Computed values

Formula; Space group; Case; Functional; Remark; Result
Au2Cu; I4/mmm; Cd substituting for Au, 1 in 18; HSE06 hybrid DFT; doubtful: the cells may differ in a second way, such as a distortion that only some of them made, so their differences needn't come from the stated change; average DOS within approximately ±0.4 eV of the Fermi level 0.230 states/eV per atom
(100) AuCu2Zn surface; I4/mmm; 5.6 Å thick layer; DFT (PBEsol); -; surface energy σ 1.46 J m⁻²
RuO2; C2/m; Cl substituting for O (site 1 of 3), 1 in 24; r2SCAN meta-GGA; -; average DOS within approximately ±0.4 eV of the Fermi level 0.556 states/eV per atom
Cu3GeO4; Pmn21; -; MACE-MPA-0 (machine-learned potential); -; lowest optical phonon frequency at Γ (imaginary shown as negative) 51.91 cm-1